First-principles data

tetragonal KLaSn2O6 in P4/mmm; PBE (remark: doubtful); hole mass (harmonic mean over directions) 2.101 m_e
monoclinic Ge5Si7 in Cm; LDA; hole mass (harmonic mean over directions) 0.158 m_e
hexagonal diyttrium dioxide sulfide, +1% isotropic strain within the (11-20) plane; PBEsol; hole mass (harmonic mean over directions) 0.915 m_e
rhombohedral SrAl2SnO6 in R32; rev-vdW-DF2+U (remark: doubtful); hole mass (harmonic mean over directions) 2.333 m_e